DFT results

1. zinc-blende AsGa, Co substitutional on Ga (Co_Ga), charge -1, 3 unpaired electrons, no free-carrier scattering: PBEsol (partly with r2SCAN force constants) + T-matrix and Boltzmann transport (remark: the same calculation in r2SCAN missed its lab check on dopants that give free carriers; the defect's scattering is probably a little low; leaves out scattering by the defect's spin or reorientation; the change in the bonds probably reaches beyond the atoms calculated) number density of defects degrading the 300 K lattice thermal conductivity by 10% 8.8e+19 cm⁻³
2. wz-ZnO with a cation-site Mg concentration of 50%, stress-free, one quasi-random Zn24Mg24O48 cell: r2SCAN+rVV10 (remark: not checked against measurements) c-axis longitudinal speed of sound under open-circuit conditions 7.08 km s⁻¹
3. bare (-111) surface of monoclinic HfO2, C atom (bonded to 3 H and Si; one of 3 alike) of intact adsorbed SiMe3(NMe2), coverage 0.76 per nm²: PBEsol ΔSCF on r2SCAN+rVV10 geometries (remark: its lab check passed, but had no case like this) EB(C 1s) (adsorbate-free surface E_vac = 0, calibrated to one experimental line) 289.94 eV
4. the aqueous equilibrium [Fe(NH3)4(H2O)2]²⁺ + NH3 ⇌ [Fe(NH3)5(H2O)]²⁺ + H2O: r2SCAN-D4/SMD//B3LYP-D4 with no outer waters (remark: the same calculation in ωB97M-V/SMD missed its lab check; the method's mean absolute error on like measurements is 8.8 log units; a species may have a lower form) log10 of the stability constant at 25 °C 2.1
5. amorphous InGaZnO4 with a low mass density of 5.24 g cm⁻³, O atom (neighbours Zn at 2.00 Å (which has 4 O), In at 2.05 Å (5 O), In at 2.14 Å (5 O), Zn at 2.18 Å (4 O)), defect-free, quenched sample 8: HSE06 ΔSCF on r2SCAN geometries (remark: not checked against measurements; a learned potential made the glass) oxygen 1s core-level binding energy minus its mean value in the film without defects -0.13 eV
6. 3C-CSi, B substitutional on Si (B_Si), in its lowest form at each charge: DD-r2SCAN (remark: not checked against measurements) (0/-1) thermodynamic transition level above the valence band edge 0.60 eV, dε(0/-1)/dP, referenced to the VBM -13 meV/GPa, linear pressure coefficient of E_CBM − ε(0/-1) 11 meV/GPa; vs experimental value: CSi (3C, F-43m): defect level above the valence band = 735 meV, or 0.735 eV (for B, acceptor, cubic site, photoluminescence)
7. Cl substituting for Al at the coincidence interface of Al-terminated θ-CuAl2(001) with two sheets of graphene, most stable site, one solute atom per 1.08 nm², matched at 3:20 surface cells, rotated by 15°, graphene strained by 3.5% and -0.4%: r2SCAN+rVV10 (remark: an idealized interface, with no sites tried inside the graphene) r_min(Cl–Al) measured from the solute 2.16 Å, V_Voronoi of the Cl solute 23.7 Å3
8. amorphous phase of In-Ga-Zn-O with 1:1:2 cation stoichiometry, Ga atom (bonded to 4 O; 3.36 Å from the defect) at interstitial H (charge -1; as a hydroxyl; nearest metals Ga at 2.4 Å, In at 2.6 Å, Zn at 2.9 Å, Ga at 3.1 Å and Ga at 3.3 Å): DFT-r2SCAN (remark: not checked against measurements; a learned potential made the glass; metals trap two of the electrons, and in HSE06 such forms are almost never as stable as charge +1; includes a lasting rearrangement of the glass; without the cell's charged background, about 0.2 eV higher per unit of positive charge; with the core hole its sign may differ) initial-state chemical shift of the Ga 1s binding energy from its mean in the defect-free film -0.25 eV, change in the atom's initial-state Ga 1s binding energy on introducing the defect 0.08 eV
9. monoclinic ZrO2 (space group P21/c), Li on Zr's site, net spin 1 μB at charge -2 and 0 μB at charge -3: DD-r2SCAN (remark: one charge is never the lowest (negative U); from an extrapolated curve; such values missed their lab check) Franck–Condon shift dFC in charge state -2, from the geometry of charge state -3 1.42 eV, HR factor, q = -2, starting at the q = -3 geometry 32
10. Si dangling bond (backed by two Ge and one O) with added Cl near the interface of HfO2/SiO2 on Si0.75Ge0.25(001) strained to Si, 0.4 Å into the Si0.75Ge0.25 from interface 4, the lower (001) face of Si0.75Ge0.25 against SiO2: HISS (remark: one site in one model; the site was built around H, so may be tight; a lower structure may be missing; not checked against measurements) passivation reaction energy relative to Cl2 molecules, with the Fermi level at Si0.75Ge0.25 midgap (negative if exothermic) -3.20 eV, passivation reaction energy (negative if exothermic) from HCl, releasing 1/2 H2 (Fermi level at mid-gap of Si0.75Ge0.25) -2.18 eV
11. gas-phase reaction GeMe3(acac) → GeMe3 + acac, acac: acetylacetonato: ωB97M(2)//PBE0-D3(BJ) (remark: not checked against measurements) bond strength as the dissociation enthalpy at T = 298 K 333.2 kJ/mol
12. fluorinated wurtzite ZnO (10-10) surface with an F coverage of 11.9 nm⁻², ligand transfer F* + SiHCl(CH3)2 → Cl* + SiHF(CH3)2, which hands Cl to a top Zn atom (originally bonded to 4 F and 1 O), 1.34 nm² cell: ωB97M-V//r2SCAN+rVV10 (remark: not checked against measurements; the surface is metastable, as it has a lower form) pre-reaction adsorption energy, negative for a bound state -0.61 eV, ΔE_rxn (separated reactants → separated products) -0.91 eV, reaction energy to the adsorbed products, referenced to the separated reactants, excluding desorption -1.05 eV, desorption energy of the product molecule 0.14 eV
13. WCl6 + Si2H6 → WHCl5 + SiH3SiH2Cl (gas-phase ligand exchange): r2SCAN-D4//ωB97X-D3(BJ) (remark: not checked against measurements; part of the path wasn't followed, so the barrier may be higher) enthalpy of the singlet transition state relative to the separated reactants at 298 K 98.9 kJ/mol
14. pristine α-Al2O3(0001), ordered monolayer of the carboxylic acid C11H5F17O2 (R-COOH → RCOO* + H*, R = 1H,1H,2H,2H-perfluorodecyl, H* on a surface anion), 2.04 molecules per nm², 2 per cell: rev-vdW-DF2 (remark: not checked against measurements; a surface atom has sunk, which raises the work function, and another form may be as low) energy of reaction per attached molecule starting from the unfunctionalised substrate and the gas (negative if downhill) -3.13 eV, monolayer formation energy per unit area from the uncoated surface and the gas (negative if favourable) -6.4 eV/nm²
15. the gas-phase dissociative ionization e⁻ + CHClI → CHI⁺ + Cl + 2 e⁻: B2GP-PLYP-D3(BJ)//ωB97X-D3(BJ) (remark: not checked against measurements) thermochemical threshold Eth(0 K) 12.19 eV
16. amorphous In-Ga-Zn oxide (In:Ga:Zn = 10:1:1), In atom (with a share of the trapped electrons; neighbours O at 2.07, 2.08 and 2.20 Å; nearest metal Zn at 3.06 Å; 2.7 Å from the defect) at interstitial H (charge -1; as a hydroxyl; nearest metals In at 2.6 Å, In at 2.6 Å, In at 2.6 Å, In at 2.7 Å and In at 3.4 Å): r2SCAN ΔSCF (remark: not checked against measurements; a learned potential made the glass; it may ionize in a larger cell; metals trap two of the electrons, and in HSE06 such forms are almost never as stable as charge +1; without the cell's charged background, about 0.2 eV higher per unit of positive charge) indium 3d core-level binding energy minus its mean value in the film without defects -0.74 eV
17. CH3CH2CHC adsorbate on Rh(111): rev-vdW-DF2 total net Bader charge summed over the adsorbate atoms -0.26 e, adsorption-induced work function shift Δφ for a surface area of 1.01 nm² per adsorbate -0.59 eV, highest harmonic wavenumber of the adsorbate 3017 cm-1
18. dissociative electron attachment to gas-phase WF3(NH2) forming NH2⁻ and WF3: r2SCAN-D4//ωB97X-D3(BJ) (remark: not checked against measurements; a ground state's spin is unsure) thermochemical threshold Eth(0 K) 3.17 eV
19. a-Si3N4 with 4.3 NH2/nm² and 4.3 NH/nm², trichloro(cyclopentadienyl)hafnium adsorbed on a full inhibitor layer of acetylacetone (enol) (bound by Hacac + NH2* → C5H7O2* + NH3; 3.4 per nm²), 1.16 nm² cell: HSE06-D3(BJ)//r2SCAN+rVV10 (remark: not checked against measurements; one patch of a glass that a learned potential made; the slab has a lower form) energy of molecular adsorption, with negative values meaning bound -1.17 eV
20. reaction SiHCl2Br⁺(g) → SiHClBr⁺(g) + Cl(g): ωB97M-V//ωB97X-D3(BJ) (remark: not checked against measurements) dissociation energy (T = 0 K) 1.62 eV
21. gas-phase dipolar dissociation e⁻ + AuS → Au⁺ + S⁻ + e⁻: r2SCAN-D4//ωB97X-D3(BJ) (remark: not checked against measurements; includes a large, rough spin-orbit shift) thermochemical threshold Eth(0 K) 10.50 eV
22. CHCHCHCC* → CHCHCH* + C2* on Ni/Si-terminated NiSi(111): harmonic transition-state theory on RPBE//rev-vdW-DF2 log10 of the rate constant of the forward reaction in s⁻¹ at 200 °C -3.9, log10 of the rate constant of the forward reaction in s⁻¹ at 300 °C -1.0, log10 of the rate constant of the forward reaction in s⁻¹ at 400 °C 1.1, log10 of the reverse rate constant in s⁻¹ at 300 °C, per site at unit coverages -1.1
23. Mo thermal ALD process Mo(C6H6)(CO)3/O2/CH3OH on Mo(110), doses: 10 Pa for 2 s then 100 Pa for 10 s then 100 Pa for 10 s, with 5 s purges: a mean-field microkinetic model on optB88-vdW//rev-vdW-DF2 (worse than guessing on published processes) (remark: this model missed its lab check; the model has no sink for the precursor's carbon, so any that stays limits growth; saturation is unsure, as dense layers rebuild the surface; unlimited, CVD-like growth from an endless supply of gas, with solid C favoured; the precursor alone deposits more if its residues can form a compound) net growth per cycle (GPC) of Mo at 300 °C 0.33 atoms/nm²
24. amorphous phase of In-Ga-Zn-O with 2:1:3 cation stoichiometry, Ga atom (bonded to 4 O at 1.84 to 1.86 Å), defect-free, quenched sample 2: HSE06 on r2SCAN geometries (remark: such values missed their lab check; a learned potential made the glass) ⁷¹Ga quadrupolar coupling constant C_Q -8.6 MHz
25. rutile TiO2, (110) film strained 25% of the way to the lattice of RuO2, space group Cmmm: r2SCAN+rVV10 (remark: not checked against measurements; its symmetry isn't settled) average Ti–ligand bond length 1.958 Å, smallest nearest-neighbor distance around Ti 1.954 Å, effective coordination number of Ti 6, Δr_max(Ti) from the ideal site 0.00 Å, Δr_max(O) from the ideal site 0.00 Å
26. bare ruthenium(0001), tricarbonyl(trimethylenemethane)ruthenium adsorbed on a full inhibitor layer of (dimethylamino)trimethylsilane (bound by SiMe3(NMe2) → SiC5H14N* + ½ H2; 1.9 per nm²), 1.57 nm² cell: rev-vdW-DF2//r2SCAN+rVV10 (remark: not checked against measurements; it binds more strongly between the inhibitors) energy of molecular adsorption, with negative values meaning bound 0.05 eV
27. oxygen-deficient ferroelectric o-phase Hf0.75Zr0.25O2 (Pca2_1), uncompensated, O-site vacancy fraction 1.56%, stress-free, one quasi-random Hf24Zr8O63 cell, uniform polarization reversal with the polar and spacer layers swapping roles: HSE06 on r2SCAN+rVV10 geometries (remark: another path to the same state is lower) computed bandgap energy (at the transition state) 2.4 eV
28. α-cristobalite SiO2 (101) with silanol number αOH = 4.9 nm⁻² (single silanols), Cl atom (in C2H5Cl3Mo; bonded to Mo; accepting an H bond from O) of the adsorbed product of the step O-MoCl4* + BEt3 → O-MoEtCl3* + BEt2Cl (earlier: MoCl5 binds at O-H and loses Cl as HCl), coverage 0.61 per nm²: r2SCAN on r2SCAN+rVV10 geometries (remark: the product may have lower forms) ground-state Bader charge of Cl -0.51 e, atoms-in-molecules (AIM) charge on Cl with the core vacancy present and its charge counted 0.09 e, Bader electrons gained by the adsorbate upon core-hole creation (overestimates the charge transfer) 0.16
29. Y–Ag pair (neutral atoms, isolated), lowest electronic state found, classical scattering by the repulsive part of the potential, by centre-of-mass energy: scalar-relativistic r2SCAN (remark: not checked against measurements) MTCS at 100 eV 4.79 Å², MTCS at 300 eV 3.08 Å², MTCS at 1000 eV 1.78 Å², MTCS at 3000 eV 0.941 Å²
30. IrAl (space group Pm-3m), Ti on Al's site: DFT-PBEsol (remark: not checked against measurements) formation energy relative to the most stable Ti site in the extreme Ir-rich limit, where a native defect has zero formation energy 0.00 eV, formation energy relative to the most stable Ti site in the extreme Al-rich limit, where a native defect has zero formation energy 0.00 eV, E_f − E_f,min for Ti sites at mid-range chemical potentials 0.00 eV
31. Si(100) (2×1) reconstructed surface with every dimer atom capped by one H, reaction Mo(CO)6 → Mo(CO)5* + CO, 1.18 nm² cell: HSE06-D3(BJ)//r2SCAN+rVV10 (remark: r2SCAN+rVV10 missed its lab check on barriers) surface reaction barrier starting from the adsorbed state 1.39 eV, ΔE‡ relative to the separated reactants 0.84 eV
32. gaseous Pt(CH3)2(CO)2, 10 Pa in 100 Pa of N2: unimolecular rate theory on CCSD(T)//PBE0-D3(BJ) (remark: the same calculation in ωB97M-V missed its lab check on main-group rates) common logarithm of the upper bound to the total one-step unimolecular thermal decomposition rate in s⁻¹ at 100 °C -0.8, common logarithm of the upper bound to the total one-step unimolecular thermal decomposition rate in s⁻¹ at 200 °C 2.5, common logarithm of the upper bound to the total one-step unimolecular thermal decomposition rate in s⁻¹ at 300 °C 4.2, common logarithm of the upper bound to the total one-step unimolecular thermal decomposition rate in s⁻¹ at 400 °C 5.2, lower-limit temperature for total one-step unimolecular decomposition at 0.01 s⁻¹ 75 °C